Simulation summary

At the rev-vdW-DF2 level, Lu at the In position in beta-InSe in P6_3/mmc (substituted fraction x = 1/16) shows a calculated gap between filled and empty levels of 0.143 eV.
According to PBEsol, the (001) surface of V4Rh in C2/m (10.5 Å film) has a density of states within about 0.2 eV of the Fermi level of 1.151 states/eV per atom.
According to r2SCAN, cubic V in Pm-3n has a density of states within about 0.4 eV of the Fermi level of 1.276 states/eV per atom.
According to SevenNet-0 (machine-learned potential), the (110) face of tetragonal Ti2NiAu intermetallic in P4mm (slab thickness = 11.1 Å) has a surface energy of 1.3 J/m2.
At the HSE06 level, Y substituting for Sr in SrCaHgP2 in Cmc21 (1 in 6) shows a calculated widest gap near the Fermi level of 0.943 eV and a calculated gap between filled and empty levels of 0.000 eV.
At the PBEsol level, monoclinic titanium manganese oxide TiMnO4 in P2/c (remark: not the ground state) shows a volume of 10 Å³/atom.
At the r2SCAN level, TiTa2Si6 in C222 shows a volume of 14 Å³/atom.
At the SevenNet-l3i5 (machine-learned potential) level, monoclinic BiSbGe2O7 in C2 (remark: doubtful: the cell and its end members may not have kept one structure) shows an energy of mixing from Bi2Ge2O7 and Sb2Ge2O7 in the C2/m structure of -6.201 meV/atom.
At the r2SCAN level, Ti at the Sn position in NiAs-type SnCu (substituted fraction x = 1/16) shows a substitution energy of 0.7 eV.
At the PET-OMat-S (machine-learned potential) level, orthorhombic titanium vanadium germanide Ti2VGe6 in C222 shows a volume of 16 Å³/atom.
According to LDA, rhombohedral Ti6V7 intermetallic in R-3m has a density of states within about 0.4 eV of the Fermi level of 1.829 states/eV per atom.
According to r2SCAN+rVV10, rhombohedral GeSc2Te4 in R3m has a formation energy of -1.0 eV/atom.